DFT results

Formula & Symmetry & Case & Theory & Remark & Result \\
\hline
interstitial H near the interface of amorphous Al2O3 on amorphous In3GaZn2O8 & - & 3.3 Å into the amorphous In3GaZn2O8 from interface 2, bonded to 1 O at charge +1, bonded to 1 In + 1 Zn at charge -1 & TASK & one site in one model; shallow levels aren't counted & stable charge state at the a-In$_3$GaZn$_2$O$_8$ VBM 1 e; equilibrium charge state at E$_F$ = E$_C$ in a-In$_3$GaZn$_2$O$_8$ -1 e \\
antipolar orthorhombic (Pbca) Hf0.5Zr0.5O2 with Ca on 3.12% of the cation sites and compensating vacancies on 1.56% of the O sites & - & stress-free, one quasi-random Zr16Hf15CaO63 cell & r2SCAN+rVV10 & - & effective CN of Ca 6.0; average bond distance of Ca to its bonded neighbors 2.303 Å; effective CN of Hf 6.7; average bond distance of Hf to its bonded neighbors 2.128 Å; effective CN of Zr 6.7; average bond distance of Zr to its bonded neighbors 2.147 Å \\
gaseous Ru(hfac)2 & - & hfac: hexafluoroacetylacetonato & PBE0-D3(BJ) & - & singlet-state energy minus triplet-state energy 57.4 kJ/mol \\
amorphous Si$_2$N$_2$O (1.7 NH$_2$/nm², 3.4 OH/nm², 3.4 NH/nm²) & - & GeCl4 adsorbed, cell footprint 1.18 nm² & transition-state theory on r2SCAN+rVV10 & not checked against measurements; includes a surface proton's move; one patch of a glass that a learned potential made; the slab has a lower form & Arrhenius E$_{des}$ for intact molecular desorption at 250 °C 0.61 eV; log10(ν$_{des}$ / s⁻¹) for desorption of the intact molecule at 250 °C 17.6; base-10 logarithm of the rate constant for desorption of the intact molecule in s⁻¹ at 150 °C 10.3; base-10 logarithm of the rate constant for desorption of the intact molecule in s⁻¹ at 250 °C 11.7; base-10 logarithm of the rate constant for desorption of the intact molecule in s⁻¹ at 350 °C 12.6 \\
Cl occupying the oxygen site in amorphous 4:2:3 In-Ga-Zn oxide & - & E$_F$ at the CBM, chemical potentials referenced to ½Cl$_2$ and ½O$_2$ & HSE06 (relaxed in HSE06) & a learned potential made the glass; not checked against measurements & standard deviation of the formation energy over sites, charge state +1 0.60 eV \\
vacant O site in amorphous In–Ga–Zn oxide (In:Ga:Zn = 3:1:1) & - & sample #5 (168 atoms), Fermi level at the CBM, relative to ½O$_2$ & r2SCAN & a learned potential made the glass; not checked against measurements; corrected for the glass's own relaxation & ΔE$_f$(min) + ΔE$_m$(long-range) for charge state +2 2.80 eV \\
NiSi(010) (clean surface, Pnma indexing, b = shortest axis) & - & O atom (bonded to H and C, and to Ni of the surface) of intact adsorbed HCOOH, areal coverage of 0.89 per square nanometer & r2SCAN ΔSCF on r2SCAN+rVV10 geometries & not checked against measurements; the thin slab distorts; the surface is metastable, as it has a lower form & O 1s CLS with the bare substrate's work function added, vs. gaseous HCOOH (O site bonded to H and C) -3.18 eV; initial-state part of the O 1s shift (relative to O bonded to H and C in gaseous HCOOH, after adding the adsorbate-free surface's work function) 0.08 eV; final-state (screening) part of the O 1s shift (relative to O bonded to H and C in gaseous HCOOH, after adding the adsorbate-free surface's work function) -3.26 eV \\
ZrO$_2$ with the monoclinic P21/c structure, Al acceptors on 18.8% of the cation sublattice, O-site vacancies (4.69%) providing charge compensation & - & σ = 0, single SQS configuration, Zr$_{26}$Al$_6$O$_{61}$ & r2SCAN & not checked against measurements; the polar phase is strongly distorted & relative energy with respect to the ferroelectric Pca2_1 phase -76.8 meV per formula unit \\
reaction Al(CH3)* → Al* + CH3* on Al/Sc-terminated Al3Sc(111) precovered with 9.5 C per nm² & - & 1.16 nm² of surface per periodic cell & r2SCAN+rVV10//rev-vdW-DF2 & this method puts whole depositions too far uphill; the surface itself rearranges; the layer rearranges into a higher form than its reference, and a lower one may exist; the layer rearranges into a lower form than its reference; an adsorbed state may be short-lived; the layer has a lower arrangement that the search missed; may include a further rebuilding of the surface; the products may have a lower form, or attract & surface reaction energy ΔE, each adsorbate in its own cell 1.10 eV \\
a-TiO$_2$ (4.1 OH/nm²) & - & reaction C5H13O2Si* + H2O → C5H14O3Si + H* at a full inhibitor layer of trimethoxy(propyl)silane (bound by Si(nPr)(OMe)3 + H* → SiC5H13O2* + CH4O; 2.0 per nm²), 1.46 nm² slab cell, gas phase at 10 Pa & transition-state theory on HSE06-D3(BJ)//r2SCAN+rVV10 & r2SCAN+rVV10 missed its lab check on layers' densities and losses; one patch of a glass that a learned potential made; the loss may only thin the layer; the reference surface relaxed to a lower form & log10 of the net turnover frequency in s⁻¹ at 150 °C, neglecting competing reactions -12.1; log10 of the net turnover frequency in s⁻¹ at 250 °C, neglecting competing reactions -9.9; log10 of the net turnover frequency in s⁻¹ at 350 °C, neglecting competing reactions -8.4; log10 of the net turnover frequency in s⁻¹ at 450 °C, neglecting competing reactions -7.3 \\
the reaction SiF2I* → SiF2* + I* on Si-terminated hexagonal MoSi2(10-11) & - & - & rev-vdW-DF2 & this method missed its lab check; the surface itself rearranges & activation energy (E$_a$) relative to the adsorbed reactant state 0.33 eV \\
In-Ga-Zn oxide (amorphous, 5:1:6 metal atomic ratio) & - & Zn atom (bonded to 4 O and 1 H; to 5 O without the defect; 1.90 Å from the defect) at an O vacancy holding one H (charge +1; as H on metal; the missing O was bonded to 2 In and 2 Zn; nearest metals Zn at 2.0 Å, In at 2.3 Å, Zn at 2.4 Å, In at 2.5 Å and Zn at 2.9 Å) & r2SCAN & such values missed their lab check; a learned potential made the glass & C_Q(⁶⁷Zn) 21.3 MHz; electric field gradient asymmetry parameter 0.48 \\
decomposition of adsorbed SiFCH$_3$ to adsorbed CH$_3$ and adsorbed SiF on the Mo(110) surface & - & - & harmonic transition-state theory on optB88-vdW//rev-vdW-DF2 & the same calculation in rev-vdW-DF2 missed its lab check on barriers & log10 k$_{fwd}$ (s⁻¹) at 200 °C 9.6; log10 k$_{fwd}$ (s⁻¹) at 300 °C 10.2; log10 k$_{fwd}$ (s⁻¹) at 400 °C 10.6; log10 of the site-normalized backward rate constant in s⁻¹ at unit coverages, 300 °C 3.9 \\
cyclic adsorbate cyclo[CCH(O)CH$_2$CH$_2$CCHCH$_2$CH$_2$] on a Ru(0001) slab & - & - & rev-vdW-DF2 & - & Bader net charge Q$_{ads}$ -1.08 e; adsorption-induced work function shift Δφ for a surface area of 1.02 nm² per adsorbate -0.95 eV; maximum harmonic vibrational wavenumber of the adsorbate 2999 cm⁻¹ \\
VN (vanadium nitride) & P$\bar{6}$m2 & Al$_{\mathrm{i}}$ diffusion & HSE06 on r2SCAN geometries & not checked against measurements; a hybrid on so coarse a k-mesh is unreliable in a metal & migration barrier in all three dimensions 2.13 eV \\
short-circuited Ru(0001)/Hf$_{0.5}$Zr$_{0.5}$O$_2$(111)/Ru(0001) capacitor with a polar Pca2_1 film & - & 6 cation planes thick, ordered alloy, hcp Ru strained to fit the film, abrupt single-domain model, polarization counted from cubic fluorite, polarized from bottom to top, with one O vacancy in the outermost layer at the bottom interface, one per 45 Å², neutral cell, planes counted from the interface that the polarization points away from & r2SCAN+rVV10 & not checked against measurements & layer-averaged cation Bader charge (cation layer 1) 2.50 e; layer-averaged cation Bader charge (cation layer 2) 2.67 e; layer-averaged cation Bader charge (cation layer 3) 2.67 e; layer-averaged cation Bader charge (cation layer 4) 2.67 e; layer-averaged cation Bader charge (cation layer 5) 2.67 e; layer-averaged cation Bader charge (cation layer 6) 2.52 e \\